Simulation summary

When [Al(H2O)6]³⁺(aq) + C3H6NO2⁻(aq) ⇌ [Al(C3H7NO2)(OH)(H2O)4]²⁺(aq) + H2O (ligand, in any protonation state: L-alaninate) is calculated with ωB97M-V/SMD//B3LYP-D4 with 12 explicit outer waters (remark: this method missed its lab check; the method's mean absolute error on like measurements is 1.8 log units), the log10 of the complex formation constant at 25 °C is 6.3 and the standard reaction free energy ΔG° at 25 °C is -35.9 kJ/mol.

We ran DFT (r2SCAN) on Y(Ti) in rutile O2Ti in #136 (charge -1, atom: Ti with 6 O at 1.89 to 2.00 Å, 3.0 Å from the defect) and found that its QTAIM atomic charge of Ti in the ground state is 2.32 e and its change in Ti Bader charge relative to the perfect crystal is -0.02 e.

We ran ωB97X-D3(BJ) on the post-reactive complex for WF6 + HOSiH2OSiH2OH → W(OSiH2OSiH2OH)F5 + HF (gas phase) (singlet; path: proton relay through the neighboring OH; second reactant: a molecular model of a pair of neighbouring silanols; surface modeled: silica) and found that its W–O distance (bond formed in the reaction) is 1.81 Å, its Mayer bond order for the tungsten–oxygen bond established in the course of the reaction is 1.30, its H–F distance (bond formed in the reaction) is 0.95 Å, its Mayer bond order for the hydrogen–fluorine bond established in the course of the reaction is 0.89, its H–O distance (bond formed in the reaction) is 0.97 Å and its Mayer bond order for the hydrogen–oxygen bond established in the course of the reaction is 0.91.

When an N vacancy near the interface of pseudomorphic Al0.25Ga0.75N on GaN(0001) (6.0 Å into the Al0.25Ga0.75N from interface 1, the Ga face, (0001), of GaN against Al0.25Ga0.75N, at a site bonded to 1 Al + 3 Ga) is calculated with hybrid DFT (HSE06) (remark: one site in one model), the net magnetic moment (spin only) in charge state 0 is 1 Bohr magnetons, the closest Ga–Ga distance across the vacancy at charge 0 is 2.89 Å and the maximum Hirshfeld spin moment on a single atom (Ga), charge state 0 is 0.20 Bohr magnetons.

We ran B2GP-PLYP-D3(BJ)//ωB97X-D3(BJ) on the gas-phase dissociative ionization e⁻ + MeNHNH2 → NH2NHCH2 + H⁺ + 2 e⁻ (parent molecule: methylhydrazine) (remark: this method's mean absolute error is over its lab check's limit) and found that its thermochemical onset at 0 K is 17.41 eV.

When H2O adsorbed on GaAs(100)-(2×2), ending in As dimers with one H each (coverage 0.78 per nm², intact) is calculated with HSE06-D3//r²SCAN+rVV10 (remark: not checked against measurements), the adsorption energy, negative when adsorption is favourable is -0.33 eV.

When the [FeF(H2O)5]2+ cation in aqueous media (octahedral, sextet) is calculated with ωB97M-V/SMD//B3LYP-D4 with no outer waters, the IAO charge on Fe is 1.99 e, the IAO atomic charge of the fluorine ligand is -0.68 e, the mean net charge per inner-sphere water molecule in the intrinsic atomic orbital basis is 0.14 e, the q_IAO(most positive H) is 0.453 e and the spin population ρ_s(Fe) is 4.38.

When a hexagonal wurtzite AlN(0001) slab between the Hf-terminated (111) surfaces of two HfN electrodes shorted together (8 cation planes thick, rock-salt HfN strained to fit the film, abrupt single-domain model) is calculated with RPBE on r²SCAN+rVV10 geometries (remark: the same calculation in r2SCAN+rVV10 missed its lab check; includes any change in the interface's bonding), the n-type SBH difference between polarization states (away from minus toward the electrode) is -1.56 eV.

When O interstitial in amorphous In-Ga-Zn-O (In:Ga:Zn = 4:1:1) (at a site where it rests at charge 0 as a peroxide ion, with O bonded to Ga at 1.94 Å, Zn at 2.11 Å, In at 2.47 Å, and O bonded to In at 2.25 Å, In at 2.29 Å) is calculated with DD-PBE0 (remark: a learned potential made the glass; not checked against measurements, and a related check on crystals missed; a single hole may be bound too weakly; one site in one model), the (0/−1) thermodynamic transition level below the conduction band edge is 1.14 eV, the (−1/−2) thermodynamic transition level below the conduction band edge is 0.92 eV, the (0/−1) thermodynamic transition level above the valence band edge is 1.84 eV and the (−1/−2) thermodynamic transition level above the valence band edge is 2.06 eV.

We ran HISS on a missing O atom near the interface of Al2O3 with 4H-SiC(0001) (1.8 Å into the amorphous Al2O3 from interface 2, the C face, (000-1), of 4H-SiC against Al2O3, at a site bonded to 3 Al) (remark: one site in one model; the same calculation in HSE06 missed its lab check) and found that its U_eff (q = 0) is 1.06 eV.

We ran transition-state theory on RPBE//r²SCAN+rVV10 on the reaction AsH3(g) → AsH2* + H* (dissociative adsorption; AsH2 goes to the Si adatom and H to the Si rest atom) at an adatom and the nearest rest atom (bare Si and bare Si) on adatom-reconstructed clean Si(111)-2×2 (1.54 nm² cell) (remark: r2SCAN+rVV10 missed its lab check on barriers) and found that its log10(rate/s⁻¹) per free site from the gas at 1 Torr, 400 °C is 0.5, its log10(rate/s⁻¹) per free site from the gas at 1 Torr, 600 °C is 0.9, its log10(rate/s⁻¹) per free site from the gas at 1 Torr, 800 °C is 1.2 and its log10(rate/s⁻¹) per free site from the gas at 1 Torr, 1000 °C is 1.4.

We ran DFT (LDA) on anatase TiO2 with 2 Ga for Ti and 1 W for Ti in 8 formula units (lowest arrangement found, stress-free) (remark: the same calculation in r2SCAN+rVV10 missed its lab check; these methods wrongly put other TiO2 phases below rutile) and found that its energy difference ΔE relative to the rutile structure is 14.1 meV per formula unit.